bare Mo(110) vs. amorphous Si3N4, NH2 and NH densities 4.3 and 4.3 nm⁻², initial uptake of Mo(CO)6 with no inhibitor, at 10 Pa precursor / transition-state theory on rev-vdW-DF2//r2SCAN+rVV10 (no better than guessing on published processes) (remark: this method missed its lab check on sticking probabilities; first steps on ideal surfaces, not a film's selectivity; one patch of a glass that a learned potential made; the slab has a lower form; this approach missed its lab check on selectivity; uptake on Mo(110) may be too high) / log10 of the uptake rate on Mo(110) over that on Si3N4 (150 °C) 13.2 / log10 of the uptake rate on Mo(110) over that on Si3N4 (250 °C) 11.5 / log10 of the uptake rate on Mo(110) over that on Si3N4 (350 °C) 10.3